[RPBE on rescaled r2SCAN geometries] TiSi2 (space group Fddd, orthorhombic), unsupported 1.24-nm-thick nanosheet with (010) faces, made, with a the shortest axis and c the longest, 18 atomic layers, both faces Si-terminated and cut 0.72 Å above the next Ti layer, with 4.9 H atoms/nm² adsorbed in an ordered layer on the top face, 300 K, current along [100] (remark: not checked against measurements): ballistic conductance per width (Fermi level shifted by -0.2 eV) = 8.51 G₀/nm, ballistic conductance per width (Fermi level shifted by -0.1 eV) = 7.98 G₀/nm, ballistic conductance per width (Fermi level shifted by +0.1 eV) = 7.52 G₀/nm, ballistic conductance per width (Fermi level shifted by +0.2 eV) = 7.08 G₀/nm
[r²SCAN] AlP (space group F-43m, cubic), in tension along [110], other stresses relaxed: distance between the Al-P neighbours that the load stretches most (at 12.5% tensile strain) = 2.482 Å, distance between the Al-P neighbours that the load stretches most (at 15% tensile strain) = 2.508 Å, distance between the Al-P neighbours that the load stretches most (at 17.5% tensile strain) = 2.535 Å, distance between the Al-P neighbours that the load stretches most (at 20% tensile strain) = 2.562 Å, distance between the Al-P neighbours that the load stretches most (at 22.5% tensile strain) = 2.590 Å, distance between the Al-P neighbours that the load stretches most (at 25% tensile strain) = 2.617 Å
[r2SCAN ΔSCF] monoclinic HfO2 (space group P21/c, monoclinic), defect pair of substitutional Lu on the Hf site and substitutional C on the O site (Lu_Hf–C_O), charge +3, on the O site with 3 Hf at 2.04 to 2.14 Å, atom: O with 3 Hf at 2.13 to 2.25 Å and 1 Lu at 2.21 Å, 2.2 Å from the defect (remark: such values missed their lab check): core-level O 1s binding-energy shift (relative to the same site in the perfect crystal) = 0.79 eV, core-level O 1s binding-energy shift (relative to the mean over O's sites in the perfect crystal) = 1.04 eV, initial-state part of the O 1s shift (relative to the same site in the perfect crystal) = 0.78 eV, final-state (screening) part of the O 1s shift (relative to the same site in the perfect crystal) = 0.01 eV
[RPBE on rescaled r2SCAN geometries] Pt2Al3 (space group P-3m1) (remark: not checked against measurements): bulk ballistic conductance per area at 300 K (along [11-20]) = 0.474 ×10¹⁵ S/m²
[RPBE] indium impurity at the CSL Σ5 (210)[001] symmetric tilt boundary in fcc rhodium, one solute atom per 0.81 nm² (remark: the same calculation in r2SCAN missed its lab check): segregation energy from a substitutional site in bulk Rh (negative if bound) (most stable site) = -0.76 eV
[dielectric-dependent r2SCAN hybrid on r2SCAN geometries] AlSb (space group F-43m, cubic), Te_Sb at the Sb core of the 90° Shockley partial dislocation, Burgers vector 1/6⟨112⟩, line along ⟨110⟩, glide plane (111), core structure: glide set, with the double-period reconstruction, one defect per 17.5 Å of line (remark: the same calculation in r2SCAN missed its lab check in Si; the core shifts or is rebuilt, so it depends on the defects' spacing; includes the potential of a charged line, which depends on the cell): binding energy to the dislocation (positive if they attract, Fermi level at mid-gap, charge -2 at the core and +1 in the bulk) = 1.09 eV
[B3LYP-D4/C-PCM with no outer waters] [Co(C10H13N2O8)(H2O)]⁻(aq), distorted octahedral, quartet, ligand bound by 2 amine N and 3 carboxyl O, protonated at carboxyl O; ligand, in any protonation state: ethylenediaminetetraacetate: shortest bond length from Co to the ligand's carboxyl O = 2.055 Å, longest bond length from Co to the ligand's carboxyl O = 2.098 Å, shortest bond length from Co to the ligand's amine N = 2.166 Å, longest bond length from Co to the ligand's amine N = 2.319 Å, bond length from Co to water = 2.130 Å
[PBEsol ΔSCF on r2SCAN geometries] monoclinic ZrO2 (space group P21/c, monoclinic), defect pair of substitutional Hf on the Zr site and substitutional Ge on the Zr site (Hf_Zr–Ge_Zr), charge 0, atom: Ge with 6 O at 1.86 to 2.19 Å, part of the defect (remark: such values missed their lab check): core-level Ge 2p binding-energy shift (relative to Ge on Zr's site at charge 0) = 0.01 eV
[ωB97M-V/SMD//B3LYP-D4] breaking of the zinc–oxygen bond by aqueous HF2⁻ in the Zn(OH)(H2O)2–OZn(OH)(H2O)2 cluster model of indium, gallium, zinc or tin oxide (for example IGZO or ITO), 3 further explicit waters, etchant at 1 mol/L, a path on which the metal first binds the new group (remark: this method missed its lab check; the metal has fewer neighbors than in many solids, so may react far more easily than its film; the metal may hold too few waters; ωB97M-V's barriers on metals are below measured ones; forms with a further bridge, which can be much lower, were left out): gas-phase electronic part of the Gibbs energy barrier at 25 °C = 137.2 kJ/mol, continuum solvation part of the Gibbs energy barrier at 25 °C = -98.1 kJ/mol, zero-point part of the Gibbs energy barrier at 25 °C = -2.0 kJ/mol, thermal enthalpy part of the Gibbs energy barrier at 25 °C = -1.8 kJ/mol, entropic (-TΔS) part of the Gibbs energy barrier at 25 °C = 5.0 kJ/mol
[r2SCAN on HSE06 geometries] wurtzite AlN (space group P63mc), Pt on Al's site, charge +1, spin 1, about C3v symmetry, nucleus: Al with 4 N at 1.88 to 1.94 Å, 3.22 Å from the atom with the most spin, mean of 3 alike: quadrupole coupling eQVzz/h of ²⁷Al = 3.70 MHz, net spin on the atom (in its Voronoi cell) = 0.004 electrons
[r2SCAN on r2SCAN+rVV10 geometries] hydroxylated hexagonal La2O3(0001) (10.0 OH/nm²), surface O atom (bonded to H and 2 La, and to Si of the adsorbate; donating an H bond to Cl; 0.3 Å above the adsorbate-free surface's top heavy atom; one of 2 alike) beside reacted SiH2Cl2 (split into SiH2 (on O) and 2 × Cl (on La)), coverage 0.83 per nm² (remark: one of several forms of this termination; the surface is metastable, as it has a lower form; other products may be lower; a little less sure, as it converged slowly): Bader charge of O (with the core hole, counting its charge) = -0.90 e
[r2SCAN+rVV10] WF6 adsorbed on the clean Re(0001) surface, coverage 0.95 per nm², reacted: split into WF5 (on Re) and F (on Re), 1 W-F bond opened (remark: this method missed its lab check; other products may be lower): reactive adsorption energy from the gas (negative if exothermic) = -1.80 eV
[r2SCAN+rVV10] initially unpassivated cobalt (0001) surface with chlorine adsorbed to an areal density of 4.8 atoms/nm², removal of one surface atom as CoCl2(g), 0.63 nm² cell (remark: not checked against measurements; an upper bound): removal energy (at the easiest site found, with any ligands taken from the surface) = 5.63 eV
[HISS] wurtzite BeO, substitutional B on the Be site (B_Be), net spin 0 μB at charge -3 and 1 μB at charge -4, in a metastable form at charge -3 (remark: the same atoms are lower as another defect; an unsure charge correction; such values missed their lab check): relaxation energy (charge -3, from the geometry of charge -4) = 1.70 eV, Huang Rhys factor (charge -3, from the geometry of charge -4) = 23, effective phonon energy (charge -3, along the -3/-4 configuration coordinate) = 67 meV, relaxation energy (charge -4, from the geometry of charge -3) = 1.97 eV, Huang Rhys factor (charge -4, from the geometry of charge -3) = 26, effective phonon energy (charge -4, along the -3/-4 configuration coordinate) = 70 meV
[PBEsol] Mn substituting for Si at the tetragonal MoSi2(110)/N-terminated TiN(111) coincidence interface, one solute atom per 0.71 nm², matched at 4:9 surface cells, rotated by 0.1°, TiN strained by 0.9% and 0.6% (remark: the same calculation in r2SCAN missed its lab check; an idealized interface, with no sites tried inside the TiN; the host has moments that may be an artifact; the fracture surfaces are metastable): Rice-Wang change in the work of separation per solute atom (negative if embrittling) (solute on the TiN fracture surface) = -0.88 eV
[rev-vdW-DF2] CH2OH_ads on iridium (100) (remark: this method missed its lab check; some starts fell apart, so it may be short-lived): formation energy (against CH4(g), H2O(g) and H2(g)) = 0.57 eV